First-principles data

- SrIrNiP2 in I-4m2, on the lattice of CaIrNiP2: DFT (PBEsol) ρλ figure of merit for c-axis transport 11.80 10⁻¹⁶ Ω m²
- Ta5W in P4/mmm, No. 123: DFT (r2SCAN) ρλ figure of merit for c-axis transport 9.492 10⁻¹⁶ Ω m²
- CaScCu2Si2 in P-3m1, on the lattice of CaScCu2Ga2: DFT (r2SCAN) ρλ figure of merit for c-axis transport 65.24 10⁻¹⁶ Ω m²
- Ru2CoAl3 in P-3m1, No. 164: DFT (r2SCAN) ρλ figure of merit for c-axis transport 9.022 10⁻¹⁶ Ω m²
- CaAg3Ga in I4mm, No. 107, on the lattice of SrAg3Ga: DFT (PBEsol) ρλ figure of merit for c-axis transport 18.38 10⁻¹⁶ Ω m²
- Rh3CuAl2 in P4/mmm, No. 123: DFT (r2SCAN) ρλ figure of merit for c-axis transport 16.60 10⁻¹⁶ Ω m²
- ScIr2Al3 in P6/mmm, No. 191, on the lattice of YIr2Al3: DFT (PBEsol) ρλ figure of merit for c-axis transport 8.510 10⁻¹⁶ Ω m²
- TiMoCu in P4/nmm, No. 129: DFT (r2SCAN) ρλ figure of merit for c-axis transport 16.68 10⁻¹⁶ Ω m²
- BaCu2P2 in I4/mmm, No. 139: DFT (r2SCAN) ρλ figure of merit for c-axis transport 21.62 10⁻¹⁶ Ω m²
- Ca3Mg2Al in P4/mmm, No. 123: DFT (r2SCAN) ρλ figure of merit for c-axis transport 15.40 10⁻¹⁶ Ω m²
- ZrNi2Zn3 in P6/mmm, No. 191: DFT (r2SCAN) ρλ figure of merit for c-axis transport 8.073 10⁻¹⁶ Ω m²
- BaLiSi in P6_3/mmc, No. 194: DFT (r2SCAN) ρλ figure of merit for c-axis transport 20.19 10⁻¹⁶ Ω m²
- SrYRu2Si2 in P4mm, on the lattice of LaYRu2Si2: DFT (PBEsol) ρλ figure of merit for c-axis transport 15.50 10⁻¹⁶ Ω m²
- HfNb2Mo3 in P4/mmm, No. 123: DFT (r2SCAN) ρλ figure of merit for c-axis transport 8.974 10⁻¹⁶ Ω m²
- ZrTiSi in I4/mmm, No. 139: DFT (r2SCAN) ρλ figure of merit for c-axis transport 11.54 10⁻¹⁶ Ω m², E − E(P-62m) 38.35 meV atom⁻¹
- Ta2Ru in P4/mmm, No. 123: DFT (PBEsol) ρλ figure of merit for c-axis transport 21.49 10⁻¹⁶ Ω m², E − E(I4/mmm) 18.50 meV atom⁻¹
- InZnGaAl2 in I4mm, No. 107: DFT (r2SCAN) ρλ figure of merit for c-axis transport 15.48 10⁻¹⁶ Ω m²
- CaIn2Si2 in P-3m1, No. 164: DFT (r2SCAN) ρλ figure of merit for c-axis transport 101.9 10⁻¹⁶ Ω m²
- SrAgIn2Sn in I4mm, No. 107: DFT (r2SCAN) ρλ figure of merit for c-axis transport 101.5 10⁻¹⁶ Ω m²
- Ti2Ru in P4/mmm, No. 123: DFT (r2SCAN) ρλ figure of merit for c-axis transport 16.75 10⁻¹⁶ Ω m²
- SrCo2Ge2 in I4/mmm, No. 139: DFT (PBEsol) ρλ figure of merit for c-axis transport 16.23 10⁻¹⁶ Ω m²
- ThCr2Si2-type ScCo2Si2: DFT (r2SCAN) ρλ figure of merit for c-axis transport 10.46 10⁻¹⁶ Ω m²
- TaAu5 in P4/mmm, No. 123: DFT (r2SCAN) ρλ figure of merit for c-axis transport 16.97 10⁻¹⁶ Ω m²
- CaRhGe3 in I4mm, No. 107: DFT (r2SCAN) ρλ figure of merit for c-axis transport 13.65 10⁻¹⁶ Ω m²
- BaAgAl in P4/nmm, No. 129, on the lattice of BaAgSn: DFT (r2SCAN) ρλ figure of merit for c-axis transport 41.01 10⁻¹⁶ Ω m²
- AlB2-type ZrB2 in P6/mmm, No. 191: N12 ρλ figure of merit for c-axis transport 24.96 10⁻¹⁶ Ω m²
- ZrWGeSi3 in P4mm, No. 99: DFT (r2SCAN) ρλ figure of merit for c-axis transport 31.25 10⁻¹⁶ Ω m²
- Hf2NiGa in P4/mmm, No. 123: DFT (PBEsol) (remark: doubtful: two programs disagree under PBEsol) ρλ figure of merit for c-axis transport 11.70 10⁻¹⁶ Ω m²
- CaPtSiGe2 in I4mm, No. 107: DFT (r2SCAN) ρλ figure of merit for c-axis transport 17.90 10⁻¹⁶ Ω m²
- AgY2 in P4/mmm: DFT (r2SCAN) ρλ figure of merit for c-axis transport 38.24 10⁻¹⁶ Ω m²
- NbTi2InB in P4/mmm, No. 123: DFT (r2SCAN) ρλ figure of merit for c-axis transport 12.21 10⁻¹⁶ Ω m²
- BaAu2Ga in R-3m, No. 166, on the lattice of BaCu2Ga: DFT (PBEsol) ρλ figure of merit for c-axis transport 28.26 10⁻¹⁶ Ω m²